First-principles data

* amorphous gallium-zinc oxide (1:5 Ga:Zn), O atom (of a hydroxyl; neighbours Zn at 1.97 Å (which has 4 O), Zn at 2.04 Å (4 O), Zn at 2.12 Å (5 O); H at 0.987 Å; 0.99 Å from the defect) at interstitial H (charge +1; as a hydroxyl; nearest metals Zn at 2.4 Å, Zn at 2.4 Å, Zn at 2.5 Å, Zn at 2.5 Å and Zn at 2.7 Å): DFT (r2SCAN) (remark: not checked against measurements; a learned potential made the glass; without the cell's charged background, about 0.2 eV higher per unit of positive charge; with the core hole its sign may differ) initial-state O 1s core-level binding energy shift relative to the O average in the defect-free film 0.60 eV, initial-state chemical shift of the O 1s XPS binding energy from the same atom's defect-free value 1.10 eV
* a-In2O3, O atom (bonded to 4 In; 3.85 Å from the defect) at an O vacancy holding one H (charge +1; as H on metal; the missing O was bonded to 4 In; nearest metals In at 2.3 Å, In at 2.4 Å, In at 2.5 Å, In at 2.5 Å and In at 3.0 Å): DFT (r2SCAN) (remark: not checked against measurements; a learned potential made the glass; without the cell's charged background, about 0.2 eV higher per unit of positive charge; with the core hole its sign may differ) initial-state O 1s core-level binding energy shift relative to the O average in the defect-free film 0.34 eV, initial-state chemical shift of the O 1s XPS binding energy from the same atom's defect-free value 0.08 eV
* amorphous In-Zn oxide (In:Zn = 1:3), O atom (bonded to 3 In and 1 Zn; 3.50 Å from the defect) at an O vacancy holding one H (charge -1; as H on metal; the missing O was bonded to 3 In and 1 Zn; nearest metals In at 1.6 Å, In at 2.0 Å, Zn at 2.3 Å, In at 2.7 Å and In at 3.6 Å): DFT (r2SCAN) (remark: not checked against measurements; a learned potential made the glass; it may ionize in a larger cell; metals trap two of the electrons, and in HSE06 such forms are almost never as stable as charge +1; without the cell's charged background, about 0.2 eV higher per unit of positive charge; with the core hole its sign may differ) initial-state O 1s core-level binding energy shift relative to the O average in the defect-free film -0.15 eV, initial-state chemical shift of the O 1s XPS binding energy from the same atom's defect-free value -0.24 eV
* amorphous In-Ga-Zn oxide (In:Ga:Zn = 1:4:1), O atom (bonded to 1 In and 2 Ga; 3.46 Å from the defect) at an O vacancy (charge 0; the missing O was bonded to 1 In and 2 Ga; nearest metals Ga at 1.3 Å, In at 1.9 Å, Ga at 2.0 Å, Zn at 3.3 Å and Ga at 3.4 Å): DFT (r2SCAN) (remark: not checked against measurements; a learned potential made the glass; with the core hole its sign may differ) initial-state O 1s core-level binding energy shift relative to the O average in the defect-free film -0.20 eV, initial-state chemical shift of the O 1s XPS binding energy from the same atom's defect-free value -0.07 eV
* amorphous In-Ga-Zn oxide (In:Ga:Zn = 1:3:2), O atom (bonded to 2 Ga and 2 Zn; 3.32 Å from the defect) at an O vacancy (charge +2; the missing O was bonded to 1 In, 1 Ga and 2 Zn; nearest metals Ga at 2.0 Å, Zn at 2.1 Å, Zn at 2.5 Å, In at 2.7 Å and Ga at 3.5 Å): DFT (r2SCAN) (remark: not checked against measurements; a learned potential made the glass; includes a lasting rearrangement of the glass; without the cell's charged background, about 0.2 eV higher per unit of positive charge; with the core hole its sign may differ) initial-state O 1s core-level binding energy shift relative to the O average in the defect-free film 0.13 eV, initial-state chemical shift of the O 1s XPS binding energy from the same atom's defect-free value 0.21 eV
* a-InGaZnO4, O atom (bonded to 3 In; 3.32 Å from the defect) at an O vacancy with one H 2.3 Å away (charge -1; as H on metal; the missing O was bonded to 3 In and 1 Ga; the metals nearest to the vacant site are In at 1.9 Å, In at 1.9 Å, Ga at 2.1 Å, In at 2.6 Å and Ga at 3.6 Å): DFT (r2SCAN) (remark: not checked against measurements; a learned potential made the glass; it may ionize in a larger cell; metals trap two of the electrons, and in HSE06 such forms are almost never as stable as charge +1; without the cell's charged background, about 0.2 eV higher per unit of positive charge; with the core hole its sign may differ) initial-state O 1s core-level binding energy shift relative to the O average in the defect-free film -0.62 eV, initial-state chemical shift of the O 1s XPS binding energy from the same atom's defect-free value -0.07 eV
* amorphous In-Ga-Zn oxide (In:Ga:Zn = 1:1:4), O atom (bonded to 1 In and 3 Zn; 3.42 Å from the defect) at interstitial H (charge -1; as a hydroxyl; nearest metals Zn at 2.5 Å, Zn at 2.5 Å, In at 2.7 Å, Zn at 2.7 Å and Zn at 2.8 Å): DFT (r2SCAN) (remark: not checked against measurements; a learned potential made the glass; metals trap two of the electrons, and in HSE06 such forms are almost never as stable as charge +1; includes a lasting rearrangement of the glass; without the cell's charged background, about 0.2 eV higher per unit of positive charge; with the core hole its sign may differ) initial-state O 1s core-level binding energy shift relative to the O average in the defect-free film 0.18 eV, initial-state chemical shift of the O 1s XPS binding energy from the same atom's defect-free value 0.26 eV
* amorphous In-Ga-Zn oxide (In:Ga:Zn = 3:1:2), O atom (bonded to 1 In, 1 Ga and 2 Zn; 3.43 Å from the defect) at an O vacancy holding one H (charge +1; as H on metal; the missing O was bonded to 3 In and 1 Ga; nearest metals Ga at 1.9 Å, In at 2.2 Å, In at 2.3 Å, In at 2.7 Å and Zn at 3.0 Å): DFT (r2SCAN) (remark: not checked against measurements; a learned potential made the glass; without the cell's charged background, about 0.2 eV higher per unit of positive charge; with the core hole its sign may differ) initial-state O 1s core-level binding energy shift relative to the O average in the defect-free film -0.22 eV, initial-state chemical shift of the O 1s XPS binding energy from the same atom's defect-free value -0.03 eV